First-principles data

a (1 0 0)-oriented O3SZn4 surface (space group I-42m) (t_film = 7.2 Å) was studied in vdW-DF2, where its electron affinity (EA) equals 5.0 eV. a (1 1 0)-oriented ordered In0.5Ga0.5Sb surface (space group Pmc2_1) (t_film = 7.7 Å) was studied in DFT (PBEsol), where its electron affinity (EA) equals 4.0 eV. Within HSEsol, a (1 1 0)-oriented Fr2Se surface (space group Fm-3m) (t_film = 11.9 Å) is found to have an electron affinity (EA) of 1.6 eV. Within DFT (r2SCAN), a (1 0 0)-oriented In2Se5 surface (space group I4/m) (t_film = 10.9 Å) is found to have an electron affinity (EA) of 4.6 eV. The (110) surface of Hg2SeTe (space group Pmn21) (8.0 Å film) was studied in DFT (r2SCAN), where its electron affinity (EA) equals 4.2 eV. a (0 1 0)-oriented CdMgTe3Zn surface (space group Cm) (t_film = 6.7 Å) was studied in DFT (PBEsol), where its electron affinity (EA) equals 3.6 eV. a (0 1 0)-oriented S3Sc2 surface (space group C2/c) (t_film = 10.8 Å) was studied in DFT (r2SCAN), where its electron affinity (EA) equals 4.1 eV. Within DFT (PBEsol), a (0001)-oriented Mg3O8V2 surface (space group R-3m) (t_film = 4.6 Å) is found to have an electron affinity (EA) of 3.6 eV.